We ran PBE+D3 on Sb4O3S3 [C2] and found that its hole effective mass m_h* harmonically averaged over directions is 0.906 mₑ.
We ran DFT-LDA on the calcium tantalum niobium oxide CaTaNb2O6 [Amm2] and found that its average volume per atom is 12.1 Å3/atom.
When the tungsten niobium molybdenum carbide WNb3Mo2C3 [P3m1] is calculated with DFT (PBEsol) (remark: doubtful: it includes the strain energy of another functional's geometry), the enthalpy of formation is -0.36 eV per atom.
When the tin zirconium nitride SnZr2N4 [Imma] is calculated with PET-MAD-S 1.6 (machine-learned potential) (remark: without LO-TO splitting), the highest-frequency Γ mode without LO–TO splitting is 810 cm⁻¹.